Computed values

K2Sb2Se5 (space group P-1) | r2SCAN+rVV10 | nearest-neighbour Se–Se distance 2.43 angstrom | Sb–Se nearest-neighbor distance 2.59 angstrom | K–Se nearest-neighbor distance 3.33 angstrom
C11H10N2 (space group No. 2) | HSE06 | calculated Eg 4.37 eV
La-Ni-Ga-Sn compound La2NiGa4Sn2 (space group No. 139) | r2SCAN | maximum ρλ over the transport axes 18.5 ×10⁻¹⁶ Ω m²
YPd6P4 (space group P-6m2) | r2SCAN | reflectivity for light of wavelength 450 nm 37 % | reflectivity for light of wavelength 550 nm 43 % | reflectivity for light of wavelength 633 nm 50 % | reflectivity for light of wavelength 650 nm 51 %
Mg-Cu-In compound Mg12CuIn3 (space group No. 123) | r2SCAN | cell volume per atom 21.2 A^3/atom
copper gallium selenide (CuGa5Se8) (space group No. 111) | r2SCAN | elastic stiffness C11 70.0 GPa | elastic stiffness C12 40.2 GPa | elastic stiffness C13 31.0 GPa | elastic stiffness C33 67.1 GPa | elastic stiffness C44 33.8 GPa | elastic stiffness C66 45.2 GPa
magnesium tin nitride (MgSnN) (space group No. 12) | r2SCAN+rVV10 | Sn 5s PDOS at EF (states/eV/Sn atom) 0.073 | Sn 5p PDOS at EF (states/eV/Sn atom) 0.31 | N 2p PDOS at EF (states/eV/N atom) 0.10
Ni-Cu-In compound NiCuIn4 (space group No. 140) | r2SCAN | unscreened Drude plasma energy 6.43 eV | minimum unscreened ħω_p over polarizations 6.24 eV | lowest plasmon excitation energy 12.13 eV | −Re(ε)/Im(ε) at a wavelength of 633 nm 0.55 | opaque-surface solar absorptance α_sol 28 % | visible transmittance T_vis at a film thickness of 10 nm 18 %
KNa4SbO5 (space group C2/m) | r2SCAN | E_f -1.64 eV per atom
tin niobium selenide (SnNbSe2) (space group No. 187) | r2SCAN | DOS at the Fermi level 0.31 per eV per atom
HgPoRb2 (space group No. 225) | r2SCAN shifted to the HSE06 gap+SOC | linear absorption coefficient (direct transitions, 589 nm) 46 per μm | limiting efficiency of a 0.5-micrometre-thick solar cell based on the direct absorption spectrum 29.5 %
Sc-Cu-Au compound Sc6Cu5Au (space group No. 65) | r2SCAN | unscreened Drude plasma energy 4.48 eV | minimum unscreened ħω_p over polarizations 4.30 eV | lowest plasmon excitation energy 12.80 eV | −Re(ε)/Im(ε) at a wavelength of 633 nm 0.44 | opaque-surface solar absorptance α_sol 40 % | visible transmittance T_vis at a film thickness of 10 nm 55 %
Ba2GeSe4 (space group No. 11) | r2SCAN+rVV10 | mean atoms-in-molecules (AIM) charge on Ba 1.48 e | mean atoms-in-molecules (AIM) charge on Ge 1.01 e | mean atoms-in-molecules (AIM) charge on Se -0.99 e
Pd-Pt-In compound Pd2Pt5In (space group No. 55) | r2SCAN | number of 4d electrons per palladium atom in filled states 9.3 | palladium 4d band centre (filled states only, Fermi level at zero) -2.79 eV | number of 5d electrons per platinum atom in filled states 9.0 | platinum 5d band centre (filled states only, Fermi level at zero) -3.06 eV | number of 5s electrons per indium atom in filled states 1.1 | indium 5s band centre (filled states only, Fermi level at zero) -6.88 eV
SrCa8Pd6 (space group R-3) | r2SCAN | calculated Eg 0.00 eV
calcium lanthanum zinc germanide (CaLaZnGe) (space group No. 216) | r2SCAN | reflectivity for light of wavelength 450 nm 64 % | reflectivity for light of wavelength 550 nm 53 % | reflectivity for light of wavelength 633 nm 42 % | reflectivity for light of wavelength 650 nm 42 %
B2 IK | r2SCAN+rVV10 | mean K Bader volume 22.9 Å3 | mean I Bader volume 53.3 Å3
Sr9Ni7O21 (space group R-3c) | r2SCAN+U | Pugh's ductility index (B/G) 1.91 | longitudinal speed of sound 6.01 km/s | shear wave velocity 3.34 km/s | mean sound speed 3.72 km/s | Debye temperature TD 477 K | theoretical minimum κL 1.3 W m⁻¹ K⁻¹
sodium magnesium chromium fluoride (NaMgCrF6) (space group No. 163) | HSE06 | calculated Eg 6.05 eV
K2NiF4-type F4FeK2 | r2SCAN+U | magnetization M 0.00 μB per atom
iron gallium iridium oxide (FeGaIrO6) (space group No. 163), Ir-193 Moessbauer spectrometry | r2SCAN | isomer shift (IS) at the Ir site relative to Ir metal 0.74 mm/s
O5Sb2 (space group No. 15) | r2SCAN | energy above the convex hull 0.0 meV per atom | cohesive energy Ec 4.17 eV per atom | crystallographic density Dx 6.65 g/cm³ | formation energy per atom including spin-orbit coupling -1.403 eV per atom [experiment: cohesive energy = 4.2 eV per atom, density = 6.7 g/cm³, formation enthalpy = -971.9 kJ/mol, or -1.439 eV/atom (298 K)]
Ca-La-Rh compound CaLa2Rh (space group No. 166) | r2SCAN | E_f -0.42 eV per atom
Ba3NP (space group No. 194) | r2SCAN+rVV10 shifted to the HSE06 gap | n∞ 2.86 | ε∞ 8.18 | refractive index n (λ = 589 nm) 3.50 | optical anisotropy Δn in the long-wavelength limit 0.118 | birefringence value (Δn) at λ = 589 nm 0.090 | direct absorption onset at α = 1 μm⁻¹ 1.74 eV